We ran B1WC on BaSrPt2Te2 (space group Imm2) (remark: doubtful: it includes the strain energy of another functional's geometry) and found that its energy of mixing from BaPtTe and SrPtTe in the P63/mmc structure is 7.593 meV/atom.